[r²SCAN+U] ZnFeMoO₄ (#74): ρ_calc = 5.87 g cm⁻³, energy above the lowest-energy combination of other phases = 3 meV per atom
[r2SCAN] ZrGaSi2 (I4/mmm): formation energy = -0.27 eV atom⁻¹
[r²SCAN+rVV10] Ga₃P₄ (#8): ρ_calc = 3.99 g cm⁻³, energy above the lowest-energy combination of other phases = 32 meV per atom, cohesive energy = 3.73 eV atom⁻¹, density of states at the Fermi level = 0.00 per eV per atom
[PBEsol+DMFT at 600 K with a fixed double counting] SrLa₃Ni₂N₄ (#38), double counting: fixed, bands: pbesol, kelvin: 600: relative DMFT spectral weight of the magnetic ions at the poorer gap edge (taken as 0 for no gap or a gap set by a wide band) = 0.00 %